Calculated properties

1. bare TiN(100), reaction RuO4 → RuO3* + O* at a full inhibitor layer of N,N-dimethylaniline (bound by PhNMe2 → C8H10N* + ½ H2; 2.2 per nm²), less one molecule per cell,, 1.78 nm² cell, gas at 10 Pa: transition-state theory on rev-vdW-DF2//r²SCAN+rVV10 (remark: not checked against measurements; from a constrained structure, not a true saddle; its electronic state is in doubt; other bonds change too; with estimated vibrations) base-10 logarithm of the reverse rate coefficient in s⁻¹ at 250 °C 7.1